Computed values

DD-RSH-CAM gives orthorhombic CaTiO3 a calculated bandgap energy of 4.94 eV. In the lab, it shows a band gap of 3.4 eV.